First-principles data

[DFT (LDA)] Al6P5As (No. 115): formation energy = -0.58 eV/atom
[PET-OMat-S (machine-learned potential)] Fe3Pd2 (No. 139): formation energy = -0.04 eV/atom
[DFT-PBEsol] MgHfH3 (No. 63): formation energy = -0.24 eV/atom
[rev-vdW-DF2] InN (P63/mmc): formation energy = 0.32 eV/atom; vs measured: InN (P63mc): formation enthalpy = -4.8 kcal/mol (298 K)
[r2SCAN+D3(BJ)] In3GaTeSe3 (No. 6): formation energy = -0.58 eV/atom
[SevenNet-0 (machine-learned potential)] CuAuSn8 (No. 21): formation energy = -0.04 eV/atom
[PET-OMat-S (machine-learned potential)] Ag4Se3 (No. 166): formation energy = 0.00 eV/atom
[DFT-PBEsol] YSc2InN4 (No. 1): formation energy = -1.43 eV/atom
[PET-OMat-S (machine-learned potential)] YGaN2 (No. 166): formation energy = -0.82 eV/atom
[MACE-MPA-0+D3(BJ) (machine-learned potential)] Bi3SbS6 (No. 166): formation energy = -0.45 eV/atom
[DFT (r2SCAN)] Hf3TaSe7Te (No. 156) (remark: doubtful: it includes the strain energy of another functional's geometry): formation energy = -1.27 eV/atom
[PET-OMAD-S (machine-learned potential)] In2GaAl4N7 (No. 44): formation energy = -0.88 eV/atom
[DFT (r2SCAN)] MnO2 (Fd-3m) (remark: doubtful: it includes the strain energy of another functional's geometry): formation energy = -1.88 eV/atom; vs measured: MnO2 (amorphous): formation enthalpy = -502.5 kJ/mol (298.15 K, precipitated)
[DFT (LDA)] In2TeSe (No. 160): formation energy = -0.39 eV/atom
[WC] CaCuGaP2 (I-4m2): formation energy = -0.53 eV/atom
[vdW-DF2] Hf2Zr2VN5 (No. 166): formation energy = -1.73 eV/atom
[PET-OMat-S+D3(BJ) (machine-learned potential)] CsNaPb2Cl6 (No. 123): formation energy = -1.61 eV/atom
[rVV10] Ti2Pd3 (Cmcm) (remark: doubtful: it includes the strain energy of another functional's geometry): formation energy = -0.55 eV/atom
[DFT-PBEsol] Co3Ir (No. 123): formation energy = 0.07 eV/atom
[PBE+U] GdCu2Sn2 (No. 129): formation energy = -0.35 eV/atom
[DFT-PBE] Cs2Sn2Cl3Br3 (P-4m2): formation energy = -1.39 eV/atom
[DFT-PBE] In2Al2SbPAs2 (No. 1), P1 site ordering, fraction of unlike pairs = 67%: formation energy = -0.29 eV/atom
[DFT-PBEsol] Al2SeS, sheet: formation energy = -0.75 eV/atom
[DFT (LDA)] Hf2N2O (Cmc21) (remark: doubtful: it includes the strain energy of another functional's geometry): formation energy = -2.33 eV/atom